Calculated properties

GaP (gallium monophosphide) (space group F-43m), gallium recoil atom, PKA bonded to 4 P, 144-atom supercell, T = 0 K, recoil about 3° off [100] and 53° from the direction to a bonded neighbor, impact parameter 1.8 Å with the P atom 4.2 Å ahead, single trajectory at a PKA energy of 18.8 eV; r2SCAN molecular dynamics; potential energy relative to the perfect crystal at 654.04 fs: 10.86 eV
SiC (carborundum) (space group P63mc), carbon recoil atom, 4H, one of the inequivalent sites, 4 bonds to Si, 192-atom cell, T = 0 K, recoil ~3° off [000-1], 3° off the vector to a bonded neighbor, impact parameter b = 0.1 Å for Si lying 1.9 Å ahead, E_PKA = 97.2 eV, single run; RPBE on r2SCAN geometries (remark: not checked against measurements); max. PE over trajectory frames (perfect lattice taken as zero): 67.49 eV
AlAs (aluminium arsenide) (space group F-43m), aluminum recoil atom, primary knock-on atom with 4 bonds to As, given 29.7 eV of kinetic energy along [-1 0.15 0.55], 46° from head-on with a bonded neighbor, aimed 1.1 Å wide of the As atom 4.6 Å ahead, one 144-atom simulation at 0 K; r2SCAN molecular dynamics; potential energy relative to the perfect crystal at 405.86 fs: 18.64 eV; potential energy relative to the perfect crystal at 609.39 fs: 17.02 eV
Sb2Te3 (diantimony tritelluride), tellurium recoil atom, tetradymite structure, 3 bonded Sb neighbours, 140-atom simulation cell, 0 K, lattice from r2SCAN+rVV10, PKA velocity along [-0.48 1 -0.52 -0.01], misaligned 46° from the nearest bond direction, straight-line closest approach 0.2 Å to the Te atom 4.3 Å downstream, single MD trajectory after a 14.3 eV recoil; RPBE on r2SCAN geometries (remark: not checked against measurements); max. PE over trajectory frames (perfect lattice taken as zero): 9.57 eV
InGaZnO4 (indium gallium zinc oxide), oxygen recoil atom, Ga/Zn-ordered layered cell with b shortest and c longest, coordinated by 2 Ga and 2 Zn, 182-atom cell, 0 K, kick direction [0.39 -1 -0.17], 62° off the closest bond direction, missing the O atom 4.2 Å downrange by 0.5 Å, one MD trajectory at 14.3 eV recoil energy; r2SCAN molecular dynamics (remark: may be off, as a trajectory didn't conserve energy well; may depend on the k-points and the cell's size); potential energy relative to the perfect crystal at 312.65 fs: 9.23 eV
BN (boron nitride), nitrogen recoil atom, hexagonal BN structure, bonded to 3 B, 192-atom cell at 0 K, at r2SCAN+rVV10's lattice, kicked about 3° off [-1010], 3° from pointing at a bonded neighbour, on a line that passes 0.1 Å from the B atom 1.4 Å ahead, one trajectory after a recoil of 88.7 eV; PBEsol on r2SCAN geometries (remark: not checked against measurements); max. PE over trajectory frames (perfect lattice taken as zero): 57.27 eV
Si2N2O (disilicon dinitride oxide), silicon recoil atom, sinoite-type, a > b > c, 3 N + 1 O coordinated site, 200 atoms, T = 0 K, PKA direction [-1 0.3 -0.33], 23° off the closest bond, passing 0.6 Å from the O atom 1.5 Å ahead, one run with a 32.6 eV recoil; PBEsol on r2SCAN geometries (remark: not checked against measurements); max. PE over trajectory frames (perfect lattice taken as zero): 24.42 eV
AlSb (aluminium antimonide) (space group F-43m), antimony recoil atom, primary knock-on atom with 4 bonds to Al, given 17.2 eV of kinetic energy along [-0.2 -1 -0.57], 29° from head-on with a bonded neighbor, aimed 1.3 Å wide of the Al atom 2.3 Å ahead, one 144-atom simulation at 0 K; r2SCAN molecular dynamics; potential energy relative to the perfect crystal at 7.33 fs: 0.73 eV; potential energy relative to the perfect crystal at 11.77 fs: 1.86 eV; potential energy relative to the perfect crystal at 16.43 fs: 3.15 eV; potential energy relative to the perfect crystal at 24.08 fs: 4.01 eV; potential energy relative to the perfect crystal at 35.33 fs: 4.73 eV; potential energy relative to the perfect crystal at 50.31 fs: 6.87 eV
InGaAs2, recoiling Ga atom, CuAu-ordered zinc blende structure, bonded to 4 As, 144-atom cell at 0 K, kicked about 3° off [001], 55° from pointing at a bonded neighbour, on a line that passes 1.9 Å from the As atom 4.6 Å ahead, one trajectory after a recoil of 14.3 eV; r2SCAN molecular dynamics; potential energy relative to the perfect crystal at 6.6 fs: 0.65 eV; potential energy relative to the perfect crystal at 8.43 fs: 1.01 eV; potential energy relative to the perfect crystal at 12.17 fs: 1.84 eV; potential energy relative to the perfect crystal at 18.04 fs: 3.02 eV; potential energy relative to the perfect crystal at 26.37 fs: 3.89 eV; potential energy relative to the perfect crystal at 39.6 fs: 4.35 eV
GaN (gallium mononitride) (space group P63mc), nitrogen recoil atom, wurtzite, coordinated by 4 Ga, 192-atom supercell at 0 K, recoil direction about 3° from [10-10] and 59° from the direction to a bonded neighbor, impact parameter 0.5 Å with the Ga atom 3.7 Å ahead, single trajectory at a recoil energy of 20.6 eV; HSE06 on r2SCAN geometries (remark: not checked against measurements); max. PE over trajectory frames (perfect lattice taken as zero): 16.70 eV
GaSb (gallium(III) antimonide) (space group F-43m), gallium recoil atom, primary knock-on atom with 4 bonds to Sb, initial kinetic energy 7.57 eV, directed along [0.27 -0.77 1], 48° from head-on with a bonded neighbor, aimed 1.1 Å wide of the Ga atom 4.2 Å ahead, one 144-atom simulation at 0 K; HSE06 on r2SCAN geometries (remark: not checked against measurements); max. PE over trajectory frames (perfect lattice taken as zero): 7.04 eV